First-principles data

Calculations on Ag4Ru4O13 (space group P2/c, monoclinic) (compare: elements) with RPBE yield a RPBE equilibrium volume of 12.94 Å^3/atom, a RPBE formation energy of -0.474 eV per atom and a maximum atomic moment m_max at the RPBE level of 0.58 μ_B. With r²SCAN+rVV10, we obtain for marcasite-type OsAs2 an elastic shear modulus of 136 GPa and a Young's modulus E of 329 GPa. With r²SCAN, we obtain for Ti4V2Au5C5 (space group P63/mmc) an average volume per atom of 12.6 Å^3/atom. With r²SCAN, we obtain for TaCr2 (space group Fd-3m) a magnetic moment per atom of 0.00 Bohr magnetons per atom. With r²SCAN+U, we obtain for Ni29Ir2O32 (space group Cm, monoclinic) a bulk elastic modulus of 206 GPa. Calculations on LaCrB4 (space group Pbam, orthorhombic) with r²SCAN yield an average volume per atom of 11.0 Å^3/atom. Calculations on Cs2LiGaAs2 (010) (space group Ibam, orthorhombic) with HSE06, as a correction to r²SCAN+rVV10 yield an IP_HSE06 of 1.58 eV and an electron affinity χ of the lowest-energy surface calculated with HSE06 of -0.14 eV. Calculations on HgBe4Te5 (space group I-4, tetragonal) with r²SCAN+rVV10 yield a bulk elastic modulus of 57 GPa.